Calculated properties

Crystal & Space group & System & Method & Remark & Result \\
\hline
Be$_2$Si$_2$P$_3$As & C2 & substitutional Te impurity at the As site, sublattice concentration 1/6 & r2SCAN meta-GGA & - & calculated widest DOS gap near the Fermi level E$_F$ 1.165 eV; calculated HOMO-LUMO gap 0.000 eV \\
CoNiSi$_2$(010) surface & Pmc2$_1$ & 17.3 Å thick film & r2SCAN+rVV10 & - & work function 4.2 eV \\
stannite copper cadmium tin sulphide & - & substitutional Pt impurity at the Cd site, sublattice concentration 1/4 & HSE06 hybrid DFT & doubtful & total spin moment per cell 2 Bohr magnetons \\
Ba4As2O & I4mm & (100) surface, 5.1 Å film & HSE06 hybrid DFT & - & VBM depth below vacuum 2.4 eV \\
YScSe$_2$(11-20) surface & R3m & 3.8 Å thick film & HSE06 hybrid DFT & doubtful: it includes the strain energy of another functional's geometry & γ$_{surf}$ 0.8 J m⁻² \\
tetragonal AISe & - & substitutional Lu impurity at the Ag site, sublattice concentration 1/8 & DFT (PBEsol) & doubtful: it includes the strain energy of another functional's geometry & substitution energy -1.4 eV \\
Sr$_5$CaHfO$_8$ & Immm & - & MACE-MPA-0 (machine-learned potential) & - & ΔH$_f$ -3.1 eV/atom \\
RuCo7Ni4 & P3m1 & - & MACE-MPA-0 (machine-learned potential) & - & bulk modulus B$_0$ 208 GPa \\
V$_4$InAlC$_2$ & P-6m2 & substitutional Ga impurity at the In site, sublattice concentration 1/4 & HSEsol & - & DOS within ~0.4 eV of E$_F$ 0.410 states/eV per atom \\
HfMoFe4 & F-43m & Sc substituting for Hf, 1 in 4 & HISS & doubtful & total spin moment per cell 39.09 Bohr magnetons \\
Ge2SiC & Pm & neutral Si vacancy (next to 2 Ge and 2 Si), 24-atom cell & optB88-vdW & - & DOS within ~0.4 eV of E$_F$ 0.137 states/eV per atom \\
Pt$_2$GeSi & Pmc2$_1$ & neutral vacancy on the Si sublattice (site 1 of 2), 32-atom cell, chemical potentials of the pure elements & r2SCAN meta-GGA & - & energy of formation 1.0 eV \\
NiAs-type palladium monotelluride & - & substitutional Br impurity at the Te site, sublattice concentration 1/24 & r2SCAN+SOC & doubtful & DOS within ~0.4 eV of E$_F$ 0.450 states/eV per atom \\
CaCoS$_2$ & Pmmn & - & GAM & - & DOS within ~0.4 eV of E$_F$ 0.586 states/eV per atom \\
WMoS$_4$ & P-6m2 & substitutional Te impurity at the S site (next to 3 Mo), sublattice concentration 1/16 & r2SCAN+D3(BJ) & - & unit-cell parameter a 3.186 Å; c-axis length 12.62 Å; average distance from the impurity site to the 3 nearest atoms 2.691 Å; ΔV$_{atom}$/V$_{atom}$ 3.145 % \\
InGa2Al3P6 & C2 & (100) surface, 11.7 Å film & N12-SX & - & calculated energy gap 2.0 eV \\